DFT results

Si<sub>0.5</sub>Ge<sub>0.5</sub>(100)(2×1) surface with one hydrogen atom bonded to each end of every dimer, surface Ge atom (bonded to H and 2 Ge, and to C of the adsorbate; 0.1 Å above the adsorbate-free surface's top heavy atom) beside reacted hexafluorobutadiene (inserted into a surface Ge-Si bond), adsorption density 0.82 nm⁻²
functional: PBEsol ΔSCF on r2SCAN+rVV10 geometries
remark: its lab check passed, but had no case like this; one random arrangement of the alloy; a 3p hole stands in for the 3d one; other products may be lower
Ge 3d5/2 core-electron binding energy (CEBE) from the adsorbate-free substrate's vacuum level on a scale anchored to one measured line: 34.09 eV
germanium 3d5/2 core-electron binding energy shift (ΔCEBE) from the same level in the substrate: 0.40 eV

otherwise bare Si(001)-(2×1), reaction PHC(CH3)3* → PH* + H* + CH2C(CH3)2(g) (β-hydride elimination; the group's β H atom goes to a surface Si atom that is three or more bonds from its site) at the two atoms of one dimer (Si-PHC(CH3)3 and Si-H), 2.36 nm² supercell
functional: r2SCAN+rVV10
remark: not checked against measurements; the surface rearranged as it relaxed
activation energy: 1.75 eV
barrier for the back reaction of the adsorbed products: 1.39 eV

gaseous ZrF3(NH2), name: amidotrifluorozirconium
functional: ωB97M-V//ωB97X-D3(BJ)
ΔE<sub>relax</sub> (cation, neutral geometry → cation geometry): -0.76 eV

rutile SnO2 [P42/mnm], Ga on Sn's site next to Ta on Sn's site, charge 0, atom: Ga with 6 O at 1.97 to 2.16 Å, part of the defect
functional: r2SCAN meta-GGA
ground-state q<sub>Bader</sub>(Ga): 2.01 e

amorphous In-Zn-O with In:Zn = 1:5, Zn atom (bonded to 4 O; 4.00 Å from the defect) at an O vacancy (charge 0; the missing O was bonded to 4 Zn; nearest metals Zn at 1.7 Å, Zn at 1.9 Å, Zn at 2.1 Å, Zn at 2.8 Å and Zn at 2.9 Å)
functional: HSE06 on r2SCAN geometries
remark: such values missed their lab check; a learned potential made the glass; it may ionize in a larger cell
⁶⁷Zn quadrupole coupling constant (C_Q): 15.6 MHz

amorphous InGaZnO<sub>4</sub>, In atom (bonded to 5 O; 3.09 Å from the defect) at an O vacancy (charge 0; the missing O was bonded to 2 In and 1 Ga; nearest metals In at 1.9 Å, In at 1.9 Å, Ga at 3.0 Å, In at 3.1 Å and Ga at 3.5 Å)
functional: r2SCAN meta-GGA
remark: such values missed their lab check, which had only other elements; a learned potential made the glass
indium-115 quadrupolar coupling C_Q: 278 MHz
electric field gradient asymmetry parameter: 0.78

c-Si (Fd-3m) containing 1.5×10²¹ In atoms per cm³ on lattice sites (3.12 at.%), periodic neutral impurities, r2SCAN lattice of the undoped host, spin-orbit coupling neglected
functional: LAK on r2SCAN geometries
remark: not checked against measurements
Fermi level depth below the valence band maximum (undoped host, rigid-band approximation, same hole concentration): 0.392 eV
DOS at the Fermi level in the rigid-band approximation (undoped host, same hole density): 6.4e+21 per eV per cm³

Si-terminated NbSi<sub>2</sub>(10-12) slab with adsorbed cyclo[CH(SiCl)CHCHCHCH]
functional: optB88-vdW//rev-vdW-DF2
remark: the same calculation in rev-vdW-DF2 missed its lab check
formation energy relative to HCl(g), SiH<sub>4</sub>(g), CH<sub>4</sub>(g) and H<sub>2</sub>(g): 3.82 eV

amorphous SiO<sub>2</sub> with 4.1 OH per 100 Å² of surface, reaction O-H* + Ru(tmm)(CO)3 → O-Ru(CO)3(tmm·H)* (Ru(tmm)(CO)3 = tricarbonyl(trimethylenemethane)ruthenium) at a full inhibitor layer of (dimethylamino)trimethylsilane (bound by SiMe3(NMe2) + H* → SiC3H9* + C2H7N; 2.8 per nm²), less one molecule per cell,, cell footprint 1.45 nm², gas pressure set to 10 Pa
functional: transition-state theory on HSE06-D3(BJ)//r2SCAN+rVV10
remark: not checked against measurements; one patch of a glass that a learned potential made; the slab has a lower form; with estimated vibrations
Arrhenius activation energy referenced to the adsorbed state at 250 °C: 1.70 eV
log10(k/s⁻¹) from the adsorbed state at 250 °C: -4.4
log10 of the rate constant of the reverse reaction in s⁻¹ at 250 °C: 2.1
log10 of the forward rate per site in s⁻¹ at 250 °C, ignoring the reverse reaction: -12.7

the gas-phase dissociative electron attachment e⁻ + Hf(NMe2)2(OH) → Hf(NMe2)2 + OH⁻
functional: PBE0-D3(BJ)//ωB97X-D3(BJ)
remark: not checked against measurements
thermochemical threshold at 0 K: 3.86 eV

an adlayer of NO on Mo(321), 1.11 nm² cell
functional: rev-vdW-DF2
remark: the surface itself rearranges; lies above a mixture of thinner and denser layers in rev-vdW-DF2
average chemisorption or physisorption energy per adsorbate at 14.4 per nm², negative if bound: -2.88 eV

clean β-Ga<sub>2</sub>O<sub>3</sub>(010) surface, surface O atom (bonded to H and 2 Ga; donating an H bond to O; 0.2 Å below the adsorbate-free surface's top heavy atom) beside reacted hexafluoroacetylacetone (enol) (split into C5HF6O2 (on Ga and O) and H (on O)), adsorption density 0.73 nm⁻²
functional: HSE06 ΔSCF on r2SCAN+rVV10 geometries
remark: its lab check passed, but had no case like this; the surface is metastable, as it has a lower form; other products may be lower
O 1s core-electron binding energy (CEBE) from the adsorbate-free substrate's vacuum level on a scale anchored to one measured line: 537.71 eV
oxygen 1s core-electron binding energy shift (ΔCEBE) from the same level in the substrate: 1.42 eV

monoclinic hafnia, Li<sub>Hf</sub>, defects of charge -3 at 1×10²⁰ cm⁻³, no scattering by free electrons or holes, mean over crystal directions
functional: HSE06 (partly with r2SCAN force constants) + T-matrix and Boltzmann transport
remark: the same calculation in r2SCAN missed its lab check on dopants that give free carriers; the defect's scattering is probably a little low; the host's anharmonic force constants fit less well than usual; rough, as an atom is too loosely held to be harmonic
lattice thermal conductivity (LTC) at T = 200 K: 12.7 W/(m·K)
lattice thermal conductivity (LTC) at T = 400 K: 7.41 W/(m·K)
lattice thermal conductivity (LTC) at T = 600 K: 5.40 W/(m·K)

Ir6 on S-deficient monolayer MoS<sub>2</sub> (freestanding, one S vacancy per 16 top S sites), lowest-energy structure found, unreacted with the surface
functional: rev-vdW-DF2
remark: the same calculation in r2SCAN+rVV10 missed its lab check; each separated part has a vacancy of its own; rests on an intact structure that is metastable against reacting with the surface
reaction energy for cluster(N) → cluster(N−1) + isolated adatom, all adsorbed: -0.33 eV

the reaction CHCHCHCHC* → CCHCHCHC* + H* on Al-terminated θ-CuAl2(001)
functional: RPBE//rev-vdW-DF2
activation energy from the adsorbed reactant: 0.88 eV

AlH(CH<sub>3</sub>)Br(ads) → AlHBr(ads) + CH<sub>3</sub>(ads) on Al<sub>3</sub>Ti(110) with Al termination
functional: rev-vdW-DF2
remark: the saddle is mainly another motion than the bond's breaking
Al-C separation at the saddle point for the dissociating bond: 2.29 angstrom
modulus of the imaginary harmonic frequency of the transition structure on a rigid slab: 118 cm-1
Q<sub>ads</sub>^TS (Bader, net): -1.11 e
zero-point energy correction to the forward activation energy: -0.03 eV